| compound | space group | theory | density [g/cm3] | mean nearest-neighbor separation [Å] | a [Å] | c [Å] | mean distance between the sulfur site and the 3 closest atoms [Å] |
|---|---|---|---|---|---|---|---|
| Sn₄PtS₁₀ | P3̄m1 | rev-vdW-DF2 | 4.982 | 2.555 | 3.663 | 28.41 | 2.555 |